CH3C(CH2)OH_ads on copper (111) | rev-vdW-DF2 | d(C_ads–Cu_surf), shortest 2.31 Å | longest C-C bond length in the adsorbate 1.49 Å | carbon–oxygen bond length in the adsorbate 1.35 Å